Computed values

When Pt substituting for Ta (site 1 of 2) in 6R-TaSe2 (space group R3m) (1 in 8) is calculated with PET-MAD-S 1.6 (machine-learned potential) (remark: doubtful: it includes the strain energy of another functional's geometry), the energy of substitution is 2.30 eV.
When a Ge-on-Al substitution in orthorhombic niobium aluminum carbide Nb$_4$AlC$_2$ (space group Cmcm, No. 63) (substituted fraction x = 1/4) is calculated with PET-OMAD-S (machine-learned potential), the energy of substitution is -0.65 eV.
When a Zn-on-In substitution (site 1 of 3) in cubic intermetallic Au$_4$In$_7$Bi (space group P$\bar{4}$3m, No. 215) (substituted fraction x = 1/14) is calculated with r²SCAN+SOC (remark: doubtful: it includes the strain energy of another functional's geometry), the energy of substitution is 0.32 eV.
We ran LDA on Bi substituting for Hg (site 2 of 3) in Hg3Zn2Se5 (space group Cm) (1 in 9) (remark: doubtful: it includes the strain energy of another functional's geometry) and found that its energy of substitution is 1.01 eV.